HfTaC₂ (R-3m, #166) | DFT (r2SCAN) | cell length a: 3.208 Å | lattice constant c: 15.78 Å
K2MgMnF6 (C2/m) | DFT (LDA) | net spin moment: 0.5 μ_B/atom
perovskite KZnF₃ (Pm-3m, #221) | LAK | calculated maximum gap around the Fermi energy: 4.687 eV | calculated gap between the highest occupied and lowest unoccupied levels: 4.687 eV
CoTe2 (Pa-3), (110) surface, 6.7 Å film | DFT (PBE) | DOS within ~0.2 eV of EF: 0.851 states/eV per atom
MgCdZn2Te4 (Cm), (010) surface, 9.0 Å film | WC | ionization potential: 5.4 eV
WSSe (P3m1, #156), Sᵢ⁰ center, 36-atom cell | rev-vdW-DF2 | largest host-atom relaxation distance: 1.477 Å
SiO2 (Cc), (010) surface, 8.7 Å film | HSE06@PBE | ionization potential: 7.9 eV; vs measured: SiO2 (amorphous): ionisation energy = 9.4 eV
AlCu (P2₁/m, #11), (010) slab, 5.4 Å film | DFT (PBEsol) | WF: 4.2 eV